Relaxed structures from a DFT study of interstitial Mn inside the layer in free-standing monolayer 2H-MoTe2

They can include metastable forms and reference structures, such as a clean host or a free molecule. Learned potentials proposed many of the starting structures, and made any amorphous part.

A slab (MnMo36Te72, charge +1, net moment 2 μB), relaxed in r2SCAN+rVV10:
109
Lattice="21.2375 0 0 -10.6187 18.3922 0 0 0 20" pbc="T T F"
Te -1.764 5.259 8.084
Te -8.715 17.3 8.085
Te 5.188 17.3 8.084
Te 3.569 2.037 8.203
Te 14.141 2.035 8.203
Te 7.097 2.051 8.199
Te 10.612 2.05 8.197
Te 1.778 5.137 8.203
Te 5.317 5.114 8.214
Te 8.855 5.117 8.203
Te 12.392 5.113 8.215
Te 15.932 5.137 8.202
Te -3.548 8.208 8.213
Te 0.02 8.208 8.212
Te 3.555 8.186 8.2
Te 7.089 8.176 8.203
Te 10.62 8.176 8.201
Te 14.154 8.187 8.199
Te -5.298 11.246 8.196
Te 1.77 11.246 8.198
Te 5.312 11.232 8.198
Te 8.854 11.242 8.216
Te 12.397 11.231 8.2
Te -1.764 11.252 8.201
Te -7.053 14.281 8.214
Te -3.526 14.304 8.201
Te -0.004 14.303 8.199
Te 3.524 14.281 8.214
Te 7.064 14.295 8.206
Te 10.645 14.294 8.203
Te -5.27 17.371 8.212
Te -1.764 17.368 8.198
Te 1.741 17.37 8.214
Te 0.03 2.06 8.262
Te 17.68 2.059 8.263
Te 8.856 17.347 8.262
Mo 7.109 0.012 10.001
Mo 10.599 0.014 10.001
Mn 19.474 1.024 9.996
Mo 1.838 3.104 9.999
Mo 5.328 3.054 10.001
Mo 8.856 3.075 10.001
Mo 12.38 3.052 10.001
Mo 15.871 3.105 9.999
Mo -1.764 3.439 9.997
Mo -3.512 6.147 9.999
Mo -0.017 6.149 10
Mo 7.09 6.138 10.001
Mo 10.619 6.139 10.001
Mo 3.54 6.153 10.001
Mo 14.172 6.152 10
Mo -5.323 9.217 10.001
Mo -1.763 9.219 10.001
Mo 1.795 9.216 10.001
Mo 5.322 9.198 10.002
Mo 8.856 9.193 10.002
Mo 12.386 9.196 10.002
Mo -7.067 12.238 10.001
Mo 3.541 12.239 10.002
Mo -3.533 12.265 10.002
Mo 0.004 12.267 10.002
Mo 7.063 12.261 10.002
Mo 10.644 12.263 10.002
Mo -8.82 15.341 10
Mo -5.286 15.322 10.001
Mo -1.763 15.328 10.002
Mo 1.754 15.318 10.001
Mo 5.289 15.344 10.001
Mo 8.857 15.259 10.001
Mo -10.291 18.21 9.998
Mo 6.765 18.208 10
Mo -7.071 18.37 10
Mo 3.545 18.368 10
Te 0.028 2.059 11.734
Te 17.682 2.06 11.734
Te 8.856 17.349 11.736
Te 3.568 2.037 11.797
Te 14.142 2.036 11.796
Te 7.096 2.051 11.803
Te 10.612 2.05 11.805
Te 1.777 5.136 11.797
Te 5.317 5.113 11.788
Te 8.855 5.117 11.8
Te 12.393 5.113 11.787
Te 15.933 5.136 11.797
Te -3.547 8.207 11.788
Te 0.019 8.207 11.789
Te 3.554 8.186 11.803
Te 7.089 8.176 11.8
Te 10.621 8.176 11.802
Te 14.155 8.186 11.803
Te -5.298 11.245 11.807
Te 1.77 11.246 11.805
Te 5.312 11.231 11.805
Te 8.855 11.242 11.788
Te 12.397 11.231 11.803
Te -1.764 11.251 11.802
Te -7.054 14.281 11.788
Te -3.527 14.304 11.802
Te -0.003 14.304 11.804
Te 3.524 14.282 11.789
Te 7.064 14.296 11.796
Te 10.645 14.295 11.799
Te -5.271 17.371 11.789
Te -1.765 17.369 11.805
Te 1.742 17.37 11.788
Te -1.764 5.256 11.913
Te -8.716 17.301 11.914
Te 5.189 17.301 11.916

A slab (MnMo36Te72, charge +1, net moment 2 μB), relaxed in HSE06:
109
Lattice="21.0747 0 0 -10.5374 18.2512 0 0 0 20" pbc="T T F"
Te -1.753 5.229 8.085
Te -8.642 17.157 8.091
Te 5.133 17.156 8.089
Te 3.547 2.016 8.212
Te 7.042 2.031 8.208
Te 10.522 2.031 8.206
Te 14.018 2.015 8.208
Te 1.765 5.104 8.211
Te 5.274 5.072 8.227
Te 8.782 5.076 8.212
Te 12.29 5.072 8.223
Te 15.801 5.105 8.207
Te -3.525 8.15 8.22
Te 0.018 8.149 8.222
Te 3.526 8.125 8.21
Te 7.031 8.11 8.215
Te 10.533 8.11 8.213
Te 14.039 8.126 8.206
Te 5.265 11.138 8.212
Te 8.782 11.15 8.231
Te 12.299 11.139 8.21
Te -5.262 11.158 8.207
Te -1.754 11.166 8.211
Te 1.753 11.157 8.21
Te -7 14.165 8.226
Te -3.502 14.19 8.212
Te -0.008 14.19 8.212
Te 3.491 14.163 8.226
Te 7.001 14.172 8.215
Te 10.565 14.172 8.215
Te -5.229 17.231 8.225
Te -1.755 17.23 8.208
Te 1.719 17.231 8.223
Te 0.049 2.054 8.268
Te 17.518 2.054 8.265
Te 8.783 17.183 8.27
Mo 7.054 0.009 10.005
Mo 10.511 0.009 10.004
Mn 19.32 1.014 9.994
Mo 5.289 3.024 10.004
Mo 8.783 3.05 10.004
Mo 12.276 3.024 10
Mo 1.84 3.089 10
Mo 15.726 3.09 9.995
Mo -1.755 3.432 9.995
Mo -3.489 6.105 9.998
Mo -0.02 6.105 10
Mo 3.508 6.109 10.005
Mo 7.033 6.088 10.006
Mo 10.532 6.088 10.004
Mo 14.058 6.109 10
Mo -1.755 9.15 10.003
Mo 1.78 9.145 10.006
Mo 5.277 9.121 10.008
Mo 8.783 9.117 10.008
Mo 12.288 9.122 10.005
Mo 15.786 9.145 10.002
Mo 3.508 12.139 10.008
Mo 14.057 12.139 10.006
Mo -3.509 12.169 10.006
Mo 0 12.169 10.007
Mo 7.001 12.16 10.008
Mo 10.564 12.16 10.007
Mo 8.782 15.115 10.004
Mo -8.751 15.218 10.005
Mo -5.247 15.197 10.006
Mo -1.755 15.207 10.006
Mo 1.737 15.197 10.006
Mo 5.242 15.218 10.004
Mo -10.199 18.056 10
Mo 6.689 18.057 9.998
Mo -7.017 18.221 10.003
Mo 3.507 18.222 10
Te 0.044 2.054 11.726
Te 17.52 2.055 11.724
Te 8.782 17.189 11.729
Te 3.544 2.017 11.793
Te 7.042 2.031 11.801
Te 10.525 2.032 11.799
Te 14.022 2.017 11.788
Te 1.762 5.102 11.792
Te 5.272 5.071 11.783
Te 8.784 5.074 11.797
Te 12.294 5.071 11.779
Te 15.803 5.102 11.787
Te -3.526 8.145 11.781
Te 0.015 8.145 11.784
Te 3.524 8.122 11.803
Te 7.031 8.108 11.8
Te 10.536 8.108 11.798
Te 14.042 8.122 11.799
Te 5.265 11.138 11.805
Te 12.301 11.137 11.803
Te -5.262 11.155 11.802
Te -1.755 11.163 11.799
Te 1.752 11.156 11.805
Te 8.783 11.15 11.786
Te -7.001 14.166 11.786
Te -3.502 14.19 11.8
Te -0.007 14.19 11.801
Te 3.492 14.167 11.786
Te 7.001 14.176 11.796
Te 10.564 14.176 11.796
Te -5.23 17.233 11.786
Te -1.754 17.232 11.802
Te 1.721 17.234 11.784
Te -1.756 5.225 11.909
Te -8.646 17.161 11.915
Te 5.136 17.162 11.913

A slab (MnMo36Te72, net moment 3 μB), relaxed in HSE06:
109
Lattice="21.0747 0 0 -10.5374 18.2512 0 0 0 20" pbc="T T F"
Te -1.756 5.231 8.104
Te -8.641 17.157 8.104
Te 5.129 17.157 8.104
Te 3.541 2.014 8.213
Te 7.039 2.029 8.207
Te 10.524 2.029 8.207
Te 14.022 2.014 8.213
Te 1.758 5.101 8.213
Te 5.268 5.07 8.224
Te 8.781 5.073 8.212
Te 12.294 5.069 8.225
Te 15.805 5.101 8.213
Te 3.52 8.123 8.207
Te 7.028 8.11 8.212
Te 10.534 8.11 8.211
Te 14.042 8.123 8.207
Te -3.524 8.154 8.218
Te 0.012 8.154 8.218
Te 5.263 11.141 8.207
Te 12.3 11.141 8.207
Te -5.261 11.157 8.204
Te -1.756 11.167 8.207
Te 1.749 11.158 8.204
Te 8.781 11.154 8.225
Te -6.994 14.164 8.218
Te -3.5 14.189 8.207
Te -0.012 14.189 8.206
Te 3.482 14.164 8.218
Te 6.999 14.179 8.213
Te 10.564 14.178 8.213
Te -5.226 17.227 8.218
Te -1.756 17.229 8.204
Te 1.714 17.227 8.218
Te 0.046 2.055 8.268
Te 17.516 2.055 8.268
Te 8.782 17.185 8.269
Mo 7.053 0.004 10.001
Mo 10.509 0.004 10.001
Mn 19.319 1.014 9.997
Mo 5.288 3.024 10.001
Mo 8.782 3.047 10.001
Mo 12.275 3.023 10.001
Mo 1.833 3.085 10
Mo 15.73 3.086 10
Mo -1.756 3.409 10
Mo -3.49 6.125 10.001
Mo -0.022 6.125 10
Mo 3.506 6.109 10.001
Mo 7.03 6.087 10.001
Mo 10.533 6.087 10.001
Mo 14.057 6.109 10.001
Mo 1.774 9.148 10.001
Mo 5.273 9.124 10.001
Mo 8.782 9.12 10.001
Mo 12.289 9.123 10.001
Mo 15.788 9.148 10.001
Mo -1.756 9.157 10.001
Mo 3.502 12.141 10.001
Mo 14.061 12.14 10.001
Mo -3.509 12.17 10.001
Mo -0.003 12.17 10.001
Mo 7 12.161 10.001
Mo 10.563 12.161 10.001
Mo 8.782 15.121 10
Mo -8.735 15.208 10
Mo -5.241 15.194 10.001
Mo -1.756 15.205 10.001
Mo 1.729 15.194 10.001
Mo 5.222 15.208 10
Mo -10.22 18.068 9.999
Mo 6.708 18.067 10
Mo -7 18.212 10
Mo 3.489 18.212 10.001
Te 0.045 2.054 11.73
Te 17.518 2.054 11.729
Te 8.782 17.186 11.729
Te 3.54 2.014 11.788
Te 7.039 2.029 11.795
Te 10.524 2.029 11.795
Te 14.023 2.014 11.788
Te 1.757 5.1 11.788
Te 5.268 5.069 11.777
Te 8.781 5.074 11.791
Te 12.295 5.069 11.777
Te 15.805 5.1 11.788
Te 3.52 8.123 11.795
Te 7.028 8.11 11.791
Te 10.534 8.11 11.791
Te 14.042 8.123 11.795
Te -3.524 8.153 11.784
Te 0.012 8.153 11.784
Te 5.263 11.141 11.795
Te 12.3 11.141 11.795
Te -5.262 11.157 11.798
Te -1.756 11.167 11.796
Te 1.75 11.158 11.798
Te 8.781 11.155 11.777
Te -6.995 14.164 11.783
Te -3.501 14.189 11.796
Te -0.011 14.189 11.796
Te 3.483 14.164 11.783
Te 6.999 14.179 11.788
Te 10.563 14.179 11.788
Te -5.227 17.227 11.784
Te -1.756 17.229 11.798
Te 1.715 17.227 11.783
Te -1.756 5.23 11.896
Te -8.641 17.157 11.896
Te 5.13 17.157 11.896

A slab (MnMo36Te72, charge +2, net moment 1 μB), relaxed in HSE06:
109
Lattice="21.0747 0 0 -10.5374 18.2512 0 0 0 20" pbc="T T F"
Te -1.755 5.226 8.083
Te -8.645 17.158 8.084
Te 5.133 17.158 8.084
Te 3.544 2.013 8.206
Te 7.04 2.03 8.203
Te 10.524 2.03 8.202
Te 14.02 2.014 8.206
Te 1.76 5.102 8.207
Te 5.273 5.071 8.225
Te 8.782 5.072 8.206
Te 12.29 5.071 8.225
Te 15.803 5.102 8.206
Te -3.528 8.148 8.22
Te 0.017 8.147 8.22
Te 3.523 8.122 8.202
Te 7.028 8.109 8.206
Te 10.536 8.109 8.206
Te 14.041 8.122 8.202
Te 5.265 11.139 8.203
Te 8.782 11.148 8.226
Te 12.299 11.139 8.203
Te -5.261 11.158 8.199
Te -1.756 11.163 8.206
Te 1.749 11.157 8.2
Te -7.002 14.163 8.222
Te -3.504 14.19 8.206
Te -0.008 14.189 8.206
Te 3.491 14.162 8.222
Te 6.999 14.175 8.208
Te 10.564 14.176 8.207
Te -5.229 17.233 8.221
Te -1.755 17.227 8.2
Te 1.718 17.232 8.221
Te 0.048 2.054 8.269
Te 17.516 2.054 8.269
Te 8.781 17.183 8.269
Mo 7.06 0.009 10.002
Mo 10.504 0.01 10.002
Mn 19.319 1.013 9.995
Mo 5.285 3.02 10.001
Mo 8.782 3.046 10.002
Mo 12.279 3.02 10.001
Mo 1.844 3.091 10
Mo 15.719 3.091 10
Mo -1.755 3.434 9.998
Mo -3.487 6.103 10
Mo -0.024 6.103 10
Mo 3.503 6.107 10.001
Mo 7.039 6.09 10.002
Mo 10.525 6.09 10.002
Mo 14.061 6.107 10.001
Mo -1.755 9.147 10.001
Mo 1.783 9.149 10.002
Mo 5.273 9.122 10.002
Mo 8.782 9.109 10.002
Mo 12.29 9.122 10.002
Mo 15.78 9.15 10.001
Mo 3.505 12.131 10.002
Mo 14.059 12.131 10.002
Mo -3.51 12.168 10.002
Mo -0.002 12.168 10.002
Mo 6.999 12.163 10.002
Mo 10.564 12.164 10.002
Mo 8.783 15.11 10.001
Mo -8.753 15.22 10.001
Mo -5.249 15.198 10.002
Mo -1.755 15.205 10.002
Mo 1.738 15.197 10.002
Mo 5.24 15.221 10.001
Mo -10.197 18.054 9.999
Mo 6.685 18.054 9.999
Mo -7.02 18.22 10.001
Mo 3.509 18.221 10.001
Te 0.045 2.053 11.728
Te 17.518 2.054 11.727
Te 8.781 17.186 11.729
Te 3.542 2.014 11.795
Te 7.04 2.03 11.801
Te 10.524 2.03 11.801
Te 14.022 2.014 11.795
Te 1.759 5.101 11.794
Te 5.272 5.071 11.778
Te 8.782 5.072 11.798
Te 12.291 5.071 11.778
Te 15.804 5.101 11.794
Te -3.528 8.146 11.781
Te 0.017 8.146 11.782
Te 3.522 8.121 11.801
Te 7.028 8.109 11.798
Te 10.536 8.109 11.798
Te 14.042 8.121 11.8
Te 5.265 11.139 11.801
Te 8.782 11.149 11.778
Te 12.299 11.139 11.801
Te -5.261 11.157 11.804
Te -1.756 11.162 11.798
Te 1.749 11.157 11.804
Te -7.003 14.163 11.781
Te -3.504 14.19 11.798
Te -0.007 14.19 11.798
Te 3.491 14.163 11.782
Te 6.999 14.177 11.795
Te 10.564 14.177 11.796
Te -5.23 17.233 11.782
Te -1.755 17.228 11.804
Te 1.719 17.233 11.781
Te -1.755 5.224 11.916
Te -8.646 17.159 11.917
Te 5.135 17.16 11.917

A slab (MnMo36Te72, charge -1, net moment 2 μB), relaxed in r2SCAN+rVV10:
109
Lattice="21.2375 0 0 -10.6187 18.3922 0 0 0 20" pbc="T T F"
Te -1.754 5.283 8.131
Te 15.929 5.308 8.111
Te -8.744 17.304 8.116
Te 1.639 17.272 8.104
Te 3.533 2.017 8.22
Te 7.087 2.034 8.199
Te 10.648 2.019 8.21
Te 17.73 2.279 8.173
Te 1.752 5.108 8.213
Te 5.303 5.09 8.212
Te 8.861 5.089 8.219
Te 12.417 5.089 8.21
Te 0.019 8.225 8.198
Te 3.541 8.16 8.207
Te 7.08 8.152 8.201
Te 10.619 8.157 8.203
Te 14.142 8.221 8.211
Te -3.53 8.256 8.204
Te 1.757 11.226 8.187
Te 5.296 11.213 8.215
Te 8.859 11.219 8.224
Te 12.393 11.235 8.189
Te -5.307 11.257 8.193
Te -1.778 11.257 8.195
Te 7.074 14.243 8.174
Te -7.059 14.282 8.216
Te -3.543 14.294 8.19
Te -0.04 14.259 8.197
Te 3.486 14.259 8.211
Te 10.651 14.281 8.198
Te 5.261 17.249 8.234
Te -5.285 17.352 8.2
Te -1.789 17.351 8.215
Te -0.038 2.005 8.292
Te 14.264 1.97 8.299
Te 8.869 17.314 8.305
Mo 7.078 -0.001 10
Mn 18.989 0.787 10
Mo 16.268 0.859 10
Mo 5.324 3.043 10
Mo 8.867 3.03 10
Mo 12.41 3.047 10
Mo 1.772 3.066 10
Mo -1.754 3.39 10
Mo 15.991 3.457 10
Mo 3.53 6.122 10
Mo 7.08 6.115 10
Mo 10.648 6.115 10
Mo -3.539 6.223 10
Mo -0.014 6.205 10
Mo 14.171 6.172 10
Mo -5.31 9.241 10
Mo -1.753 9.242 10
Mo 1.779 9.213 10
Mo 5.314 9.166 10
Mo 8.851 9.158 10
Mo 12.369 9.213 10
Mo -0.01 12.234 10
Mo 3.493 12.22 10
Mo 7.07 12.238 10
Mo 10.662 12.246 10
Mo 14.163 12.232 10
Mo -3.545 12.269 10
Mo 5.306 15.162 10
Mo 8.84 15.162 10
Mo -8.812 15.334 10
Mo -5.281 15.312 10
Mo -1.789 15.29 10
Mo 1.684 15.309 10
Mo 3.285 18.105 10
Mo -10.374 18.221 10
Mo -7.059 18.327 10
Mo 0.004 18.354 10
Te -0.038 2.005 11.708
Te 14.264 1.97 11.701
Te 8.869 17.314 11.695
Te 3.533 2.017 11.78
Te 7.087 2.034 11.801
Te 10.648 2.019 11.79
Te 17.73 2.279 11.827
Te 1.752 5.108 11.787
Te 5.303 5.09 11.788
Te 8.861 5.089 11.781
Te 12.417 5.089 11.79
Te 0.019 8.225 11.801
Te 3.541 8.16 11.793
Te 7.08 8.152 11.799
Te 10.619 8.157 11.797
Te 14.142 8.221 11.789
Te -3.53 8.256 11.795
Te 1.757 11.226 11.813
Te 5.296 11.213 11.785
Te 8.859 11.219 11.776
Te 12.393 11.235 11.811
Te -5.307 11.257 11.807
Te -1.778 11.257 11.805
Te 7.074 14.243 11.825
Te -7.059 14.282 11.784
Te -3.543 14.294 11.81
Te -0.04 14.259 11.803
Te 3.486 14.259 11.788
Te 10.651 14.281 11.802
Te 5.261 17.248 11.766
Te -5.285 17.352 11.799
Te -1.789 17.351 11.785
Te -1.754 5.283 11.869
Te 15.929 5.308 11.889
Te -8.744 17.304 11.884
Te 1.639 17.272 11.896

A slab (MnMo36Te72, charge -1, net moment 4 μB), relaxed in r2SCAN+rVV10:
109
Lattice="21.2375 0 0 -10.6187 18.3922 0 0 0 20" pbc="T T F"
Te -1.752 5.245 8.13
Te 15.935 5.268 8.105
Te -8.722 17.308 8.125
Te 1.603 17.269 8.1
Te 3.549 2.025 8.213
Te 7.084 2.038 8.2
Te 10.628 2.021 8.208
Te 17.757 2.179 8.19
Te 1.763 5.113 8.213
Te 5.307 5.102 8.214
Te 8.858 5.099 8.219
Te 12.408 5.097 8.206
Te -3.527 8.225 8.211
Te 0.021 8.211 8.203
Te 3.549 8.175 8.207
Te 7.08 8.169 8.202
Te 10.614 8.169 8.205
Te 14.144 8.202 8.212
Te -5.305 11.239 8.197
Te -1.779 11.241 8.195
Te 1.761 11.231 8.192
Te 5.307 11.243 8.215
Te 8.85 11.24 8.218
Te 12.396 11.231 8.191
Te -7.047 14.272 8.207
Te -3.546 14.281 8.191
Te -0.053 14.251 8.193
Te 3.48 14.281 8.221
Te 7.086 14.31 8.19
Te 10.667 14.279 8.213
Te -5.282 17.347 8.201
Te -1.804 17.345 8.213
Te 5.21 17.289 8.199
Te 8.984 17.28 8.162
Te -0.012 2.007 8.297
Te 14.223 1.969 8.306
Mo 7.074 -0.001 10.001
Mn 18.959 0.62 10
Mo 16.212 0.87 10
Mo 8.857 3.038 10
Mo 1.8 3.071 10.001
Mo 5.326 3.051 10.001
Mo 12.379 3.063 10
Mo -1.757 3.356 10
Mo 15.991 3.437 10
Mo 3.536 6.138 10.001
Mo 7.081 6.131 10.001
Mo 10.645 6.127 10
Mo -3.527 6.179 10.001
Mo -0.016 6.185 10.001
Mo 14.174 6.152 10
Mo -5.31 9.217 10.001
Mo -1.751 9.227 10.001
Mo 1.784 9.213 10.001
Mo 5.318 9.191 10.001
Mo 8.846 9.182 10
Mo 12.374 9.208 10
Mo -0.015 12.23 10.001
Mo 3.503 12.236 10
Mo 10.656 12.236 10
Mo 14.167 12.231 10.001
Mo -3.542 12.255 10.001
Mo 7.077 12.279 10
Mo 5.29 15.237 10
Mo 8.874 15.232 10
Mo -8.78 15.327 10
Mo -5.282 15.301 10.001
Mo -1.797 15.284 10.001
Mo 1.657 15.308 10
Mo 3.236 18.106 10
Mo -10.379 18.213 10
Mo -7.04 18.343 10.001
Mo -0.022 18.353 10
Te -0.012 2.007 11.704
Te 14.223 1.968 11.693
Te 3.549 2.024 11.789
Te 7.084 2.038 11.801
Te 10.629 2.021 11.792
Te 17.756 2.179 11.81
Te 1.763 5.113 11.789
Te 5.307 5.102 11.787
Te 8.858 5.099 11.781
Te 12.408 5.096 11.794
Te -3.527 8.225 11.791
Te 0.021 8.211 11.799
Te 3.549 8.175 11.795
Te 7.08 8.169 11.799
Te 10.614 8.169 11.796
Te 14.144 8.201 11.789
Te -5.306 11.239 11.804
Te -1.778 11.241 11.807
Te 1.762 11.232 11.81
Te 5.307 11.244 11.786
Te 8.85 11.24 11.783
Te 12.396 11.231 11.81
Te -7.048 14.273 11.794
Te -3.546 14.282 11.81
Te -0.053 14.251 11.807
Te 3.48 14.282 11.779
Te 7.086 14.31 11.81
Te 10.667 14.279 11.787
Te -5.282 17.347 11.8
Te -1.804 17.345 11.788
Te 5.21 17.289 11.801
Te 8.984 17.28 11.838
Te -1.752 5.245 11.871
Te 15.935 5.268 11.896
Te -8.722 17.308 11.875
Te 1.604 17.269 11.9

A slab (MnMo36Te72, charge -1, net moment 6 μB), relaxed in r2SCAN+rVV10:
109
Lattice="21.2375 0 0 -10.6187 18.3922 0 0 0 20" pbc="T T F"
Te -1.751 5.239 8.134
Te 15.934 5.274 8.106
Te 10.723 14.246 8.146
Te 3.429 14.251 8.149
Te -8.723 17.309 8.131
Te 1.598 17.266 8.103
Te 3.551 2.027 8.214
Te 7.086 2.043 8.201
Te 10.631 2.019 8.21
Te 17.748 2.191 8.197
Te 1.769 5.116 8.213
Te 5.313 5.107 8.212
Te 8.861 5.102 8.217
Te 12.412 5.1 8.211
Te -3.526 8.225 8.213
Te 0.02 8.205 8.2
Te 3.553 8.175 8.2
Te 7.083 8.18 8.211
Te 10.617 8.17 8.201
Te 14.15 8.205 8.206
Te -5.3 11.24 8.192
Te -1.78 11.238 8.189
Te 1.759 11.222 8.203
Te 8.858 11.25 8.21
Te 12.405 11.224 8.2
Te 5.308 11.255 8.212
Te -7.038 14.277 8.211
Te -3.545 14.28 8.191
Te -0.06 14.254 8.201
Te -1.811 17.347 8.206
Te 5.204 17.278 8.212
Te 8.997 17.26 8.17
Te -5.279 17.352 8.196
Te -0.003 2.013 8.284
Te 14.221 1.969 8.301
Te 7.081 14.362 8.271
Mo 7.073 0 10
Mn 18.946 0.587 10
Mo 16.201 0.864 10
Mo 8.86 3.043 10
Mo 1.8 3.075 10
Mo 5.327 3.057 10
Mo 12.385 3.062 10
Mo -1.747 3.338 10
Mo 15.979 3.436 10
Mo 3.544 6.142 10
Mo 7.086 6.132 10
Mo 10.642 6.132 10
Mo -3.528 6.179 10
Mo -0.011 6.18 10
Mo 14.182 6.166 10
Mo -5.311 9.223 10
Mo -1.748 9.227 10
Mo 1.786 9.195 10
Mo 5.307 9.203 10
Mo 8.862 9.197 10
Mo 12.38 9.195 10
Mo -7.056 12.233 10
Mo -0.026 12.227 10
Mo -3.54 12.251 10
Mo 3.504 12.26 10
Mo 7.085 12.252 10
Mo 10.66 12.252 10
Mo 5.107 15.205 10
Mo 9.056 15.202 10
Mo -8.795 15.31 10
Mo -5.275 15.31 10
Mo -1.806 15.294 10
Mo 1.679 15.291 10
Mo 3.221 18.121 10
Mo -10.371 18.24 10
Mo -7.034 18.343 10
Mo -0.035 18.343 10
Te -0.003 2.013 11.716
Te 14.221 1.969 11.699
Te 7.081 14.362 11.729
Te 3.551 2.027 11.786
Te 7.086 2.043 11.799
Te 10.631 2.019 11.79
Te 17.748 2.191 11.803
Te 1.769 5.116 11.787
Te 5.313 5.107 11.788
Te 8.861 5.102 11.783
Te 12.412 5.1 11.789
Te -3.526 8.225 11.787
Te 0.02 8.205 11.8
Te 3.553 8.175 11.8
Te 7.083 8.18 11.789
Te 10.617 8.17 11.799
Te 14.15 8.205 11.794
Te -5.3 11.24 11.808
Te -1.78 11.238 11.81
Te 1.759 11.222 11.797
Te 8.858 11.25 11.789
Te 12.405 11.224 11.8
Te 5.308 11.255 11.788
Te -7.038 14.277 11.789
Te -3.545 14.28 11.809
Te -0.06 14.254 11.799
Te -1.811 17.347 11.794
Te 5.203 17.278 11.788
Te 8.997 17.26 11.83
Te -5.279 17.352 11.804
Te -1.751 5.239 11.866
Te 15.934 5.274 11.894
Te 10.723 14.246 11.854
Te 3.429 14.251 11.851
Te -8.723 17.309 11.869
Te 1.598 17.266 11.897

A slab (MnMo36Te72, charge -1, net moment 4 μB), relaxed in r2SCAN+rVV10:
109
Lattice="21.2375 0 0 -10.6187 18.3922 0 0 0 20" pbc="T T F"
Te -1.77 5.286 8.089
Te -8.713 17.281 8.092
Te 5.178 17.284 8.093
Te 3.556 2.004 8.221
Te 7.088 2.034 8.207
Te 10.612 2.034 8.207
Te 14.144 2.006 8.22
Te 1.755 5.14 8.218
Te 5.301 5.096 8.218
Te 8.849 5.101 8.215
Te 12.397 5.097 8.218
Te 15.941 5.138 8.216
Te -3.548 8.231 8.213
Te 0.01 8.233 8.211
Te 3.546 8.181 8.207
Te 7.08 8.163 8.212
Te 10.618 8.163 8.211
Te 14.153 8.181 8.206
Te -5.304 11.247 8.202
Te 1.767 11.248 8.203
Te 5.307 11.226 8.206
Te 8.849 11.233 8.223
Te 12.392 11.225 8.205
Te -1.768 11.265 8.202
Te -7.053 14.275 8.223
Te -3.525 14.296 8.202
Te -0.01 14.297 8.202
Te 3.516 14.276 8.223
Te 7.061 14.288 8.206
Te 10.638 14.287 8.205
Te -5.26 17.346 8.205
Te 1.725 17.347 8.208
Te -1.768 17.356 8.205
Te 0.018 2.064 8.267
Te 17.684 2.066 8.269
Te 8.852 17.34 8.278
Mn 19.47 1.025 9.993
Mo 5.326 3.042 10.003
Mo 12.375 3.041 10.003
Mo 1.826 3.099 9.999
Mo 8.85 3.054 10.005
Mo 15.873 3.1 10
Mo -1.767 3.458 9.997
Mo 7.076 6.122 10.005
Mo 10.622 6.122 10.005
Mo -3.495 6.193 10
Mo -0.048 6.198 10
Mo 3.538 6.151 10.003
Mo 14.162 6.15 10.003
Mo -5.327 9.223 10.004
Mo -1.768 9.247 10.003
Mo 1.788 9.224 10.004
Mo 5.314 9.192 10.005
Mo 8.85 9.181 10.006
Mo 12.384 9.191 10.005
Mo 3.535 12.233 10.006
Mo 14.166 12.232 10.005
Mo -3.535 12.267 10.005
Mo -0.002 12.268 10.006
Mo 7.059 12.254 10.005
Mo 10.641 12.253 10.005
Mo 8.85 15.239 10.002
Mo -8.821 15.327 10.003
Mo -5.272 15.311 10.005
Mo -1.768 15.315 10.006
Mo 1.737 15.311 10.006
Mo 5.283 15.329 10.004
Mo -10.283 18.216 9.999
Mo 6.749 18.217 9.999
Mo -7.049 18.297 10.002
Mo 3.515 18.304 10.003
Mo -3.515 18.382 10.005
Mo -0.021 18.383 10.005
Te 0.015 2.064 11.727
Te 17.687 2.065 11.726
Te 8.852 17.344 11.719
Te 3.553 2.004 11.781
Te 7.087 2.035 11.802
Te 10.613 2.035 11.803
Te 14.147 2.007 11.784
Te 1.753 5.138 11.783
Te 5.3 5.096 11.789
Te 8.849 5.1 11.795
Te 12.398 5.096 11.788
Te 15.943 5.137 11.785
Te -3.547 8.228 11.792
Te 0.009 8.23 11.794
Te 3.545 8.179 11.801
Te 7.08 8.162 11.799
Te 10.619 8.163 11.799
Te 14.154 8.179 11.801
Te -5.304 11.246 11.807
Te 1.767 11.247 11.807
Te 5.308 11.226 11.806
Te 8.85 11.234 11.787
Te 12.392 11.225 11.804
Te -1.769 11.263 11.808
Te -7.054 14.276 11.785
Te -3.526 14.296 11.809
Te -0.01 14.297 11.81
Te 3.518 14.277 11.787
Te 7.062 14.29 11.801
Te 10.638 14.289 11.8
Te -5.262 17.347 11.802
Te 1.727 17.349 11.802
Te -1.768 17.357 11.806
Te -1.77 5.282 11.909
Te -8.717 17.284 11.91
Te 5.182 17.287 11.911
